DFT results

At the rev-vdW-DF2 level, C_B in ZnPt9La3B2 in #164 (1 in 4) shows a density of states within about 0.4 eV of the Fermi energy of 0.254 states/eV per atom.